DFT results

| crystal | case | theory | remark | IR intensity per cell with the field normal to the surface [km/mol] |
|---|---|---|---|---|
| (101) surface of α-cristobalite SiO2 with 4.9 Q³ silanols/nm² | band of the O-H stretch of OH bonded to Hf and Si (one mode per cell) at the reacting site after the step O-Hf(OMe)3* → O-HfH(OMe)2* + H2C=O (earlier: Hf(OMe)4 monomer binds at O-H and loses OMe as MeOH), 1.6 nm² supercell | r²SCAN+rVV10 | not checked against measurements; the product may have lower forms | 6.6 |